DFT results

CuK₂P (Cmcm, no. 63) | HSE06 | calculated Eg 1.88 eV